formula, case, functional, remark, result
amorphous form of InGaZnO₄, "In atom (neighbours O at 2.10, 2.11, 2.13 and 2.33 Å; H at 1.81 Å; nearest metal Ga at 2.91 Å; 1.81 Å from the defect) at interstitial H (charge -1; as H on metal; nearest metals In at 1.8 Å, In at 2.0 Å, Ga at 3.0 Å, Ga at 3.0 Å and In at 3.1 Å)", LAK on r2SCAN geometries, "such values missed their lab check, which had only other elements; a learned potential made the glass; usually not the lowest form at this charge; includes a lasting rearrangement of the glass", ¹¹⁵In NQCC (C_Q) -168 MHz; asymmetry ηQ of the quadrupole coupling tensor 0.52
amorphous 1:3:6 indium-gallium-zinc oxide, "O atom (bonded to 2 Ga and 1 Zn at 1.80 to 2.01 Å), melt-quench model no. 3, without defects", HSE06 on r2SCAN geometries, "such values missed their lab check; a learned potential made the glass; the sign means little, as η is near 1", NQCC C_Q for ¹⁷O 5.69 MHz
a-Si₃N₄ with 4.3 NH₂/nm² and 4.3 NH/nm², "reaction N-H* + HfCl4 → N-HfCl3* + HCl at a full inhibitor layer of butanal (bound by butanal → C4H8O*; 0.9 per nm²), 1.16 nm² supercell, gas pressure 10 Pa", transition-state theory on rev-vdW-DF2//r2SCAN+rVV10, "not checked against measurements; from a constrained structure, not a true saddle; its edge-sharing tetrahedra may be unusually reactive; one patch of a glass that a learned potential made; the slab has a lower form; with estimated vibrations", "kB T² d ln k/dT for the reaction from the adsorbed state at 250 °C 0.65 eV; log10 k_fwd (k_fwd in s⁻¹, adsorbed reactant) at 250 °C 6.9; log kb (base 10, backward reaction, s⁻¹) at 250 °C 12.4; lg of the reactive collision probability at the surface at 250 °C 0.0"
gaseous HfCl2(OH), name: dichloro(hydroxo)hafnium, ωB97M-V//ωB97X-D3(BJ), not checked against measurements, vertical IP 7.58 eV; adiabatic ionization energy 7.33 eV; vertical EA 0.93 eV; EA_adiab 1.05 eV; vertical photodetachment energy of the anion 1.35 eV